First-principles data

According to r2SCAN, tetragonal CuGa3As2Te2(114) surface (P-4m2, #115) (remark: on (114), C next to Ga, O to As, at a higher saddle than the lowest, with the bond at 1.89 Å) has a transition-state energy for splitting CO2 in r2SCAN of 2.24 eV. At the r2SCAN level, orthorhombic Cu2GeSe2S(101) surface (Imm2, #44) (remark: on the Cu2Ge side of (101), C next to Cu, O to Ge, at a higher saddle than the lowest, with the bond at 1.27 Å) shows a transition-state energy for splitting CO2 in r2SCAN of 1.52 eV.